DFT results

SiH4 on the Si-terminated (110) surface of Mo3Si precovered with 7.4 Br/nm², 1.35 nm² cell; optB88-vdW//rev-vdW-DF2 (remark: a rough estimate, and no saddle); barrier to passage of the molecule through the surface layer, measured from the gas phase 0.69 eV
Si2H6* on Si-terminated NbSi2(10-12) precovered by N(CH3)2* at 3.9 nm⁻², 1.53 nm² cell; r2SCAN+rVV10//rev-vdW-DF2 (remark: a rough estimate, and no saddle); barrier to passage of the molecule through the surface layer, measured from the gas phase 0.03 eV
SiH2Cl2 adsorbed on a silicon-terminated C54 TiSi2(111) surface already carrying 4.4 CH3CH(CH3)O per square nanometer, 1.36 nm² cell; rev-vdW-DF2 (remark: the search may have missed a lower arrangement of the layer; a rough estimate, and no saddle); barrier to passage of the molecule through the surface layer, measured from the gas phase 1.20 eV
MoBr4 adsorbed on (112)-oriented, Si-terminated tetragonal MoSi2 after prior adsorption of 6.5 Br atoms/nm², 1.24 nm² cell; rev-vdW-DF2 (remark: the layer has a lower arrangement that the search missed; a rough estimate, and no saddle; the path's top lies elsewhere); barrier to passage of the molecule through the surface layer, measured from the gas phase 1.76 eV
SiH4 on F-precovered Rh(111) (11.9 F/nm²), 1.01 nm² cell; optB88-vdW//rev-vdW-DF2 (remark: a rough estimate, and no saddle); barrier to passage of the molecule through the surface layer, measured from the gas phase 0.35 eV